optB88-vdW predicts that C₂H₈IN in C2/m, #12 has a mean electron mass of 0.86 electron masses.